Computed values

compound & symmetry & case & functional & result \\
\hline
monoclinic Zn$_4$Ni$_2$Sc$_5$Y & C2/m, monoclinic & - & GGA-PBEsol & bulk elastic modulus 89 GPa \\
rhombohedral ZnCu$_6$ & R-3, rhombohedral & Hg-on-Zn substitution, 1 out of 4 & BEEF-vdW & density of electronic states g(E) within roughly 0.4 eV on either side of the Fermi level 0.292 states/eV per atom \\
orthorhombic Ti$_2$LaKO$_6$ & Imm2, orthorhombic & neutral K on the La site, calculated in a cell of 40 atoms & r2SCAN+rVV10 & total magnetization of the cell 2 μB; highest spin magnetic moment among all atomic sites 0.126 μB \\
orthorhombic PbSnS$_2$ & Pmmm, orthorhombic & - & r²SCAN & lattice parameter a 4.167 Å; b-axis length 5.896 Å; unit-cell edge length c 12.52 Å \\